the ordered In0.2Al0.8Sb(11-20) surface (R3m, No. 160) (6.7 Å film) was studied in r2SCAN meta-GGA, where its electron affinity (EA) equals 4.8 eV.
A two-dimensional crystal of InSb3Se3Te3 was studied in DFT (PBEsol) (remark: doubtful), where its electron affinity (EA) equals 4.9 eV.
Within DFT (PBEsol), the (100) surface of ZrTiO4 (C2/m) (10.1 Å film) is found to have an electron affinity (EA) of 4.0 eV.
Within revPBE, a (010) slab of Ta2O5 (tantalum oxide) (Pmmn, No. 59) (19.7 Å film) is found to have an electron affinity (EA) of 4.1 eV. Measurements on Ta2O5 (phase not stated) find an electron affinity of 3.2 eV.